DFT results

Compound & Space group & Case & Method & Remark & Isotropic hyperfine parameter a(⁶⁹Ga) [MHz] & b(⁶⁹Ga) (axial hf term, A∥ = a + 2b) [MHz] \\
\hline
wurtzite GaN & P6$_{3}$mc & point defect Cu$_{Ga}$, charge +1, spin 3/2, about C3v symmetry, nucleus: Ga with 4 N at 1.93 to 1.97 Å, 3.2 Å from the atom with the most spin, mean of 9 alike & PBEsol on HSE06 geometries & the isotropic part lacks core polarization & -14.4 & 1.38 \\